Calculations on C impurity at the Sigma 3 (111) symmetric tilt boundary about [11̄0] in bcc Nb (energetically preferred interstitial position, 0.76 nm² of boundary area per solute atom) with r2SCAN (remark: this method missed its lab check; a lower structure of the clean boundary exists) yield an energy change on moving the solute from an interstitial site in bulk Nb to the segregation site of -0.54 eV.